Simulation summary

Compound	Case	Functional	Remark	Stable defect charge state q from VBM to CBM of Si [e]
N DB (two Si backbonds) + H near the Si4O5N2/Si(001) interface	depth in a-Si4O5N2 = 4.5 Å, relative to interface 2	HSE06	one site in one model; shallow levels aren't counted; a lower structure may be missing	0.00
interstitial O near the interface of SiO2 on Si(001) under 1.5% biaxial compression	d = 0.1 Å into Si from interface 1, 2-fold Si coordination for q = 0, 2-fold for q = -2	HSE06	one site in one model; shallow levels aren't counted	0.00
Si dangling bond (backed by two Si and one O) with P in place of the Si near the interface of La-doped HfO2/SiO2 on Si(001)	d = 0.4 Å into Si, interface 4: lower Si(001)/SiO2	r2SCAN	one site in one model; shallow levels aren't counted	0.00
DB_Si (Si2O back-bond configuration) with added H near the HfO2/Si(001) interface	d = 0.6 Å into Si, interface 2: lower Si(001)/HfO2	HISS	one site in one model; shallow levels aren't counted; a lower structure may be missing	0.00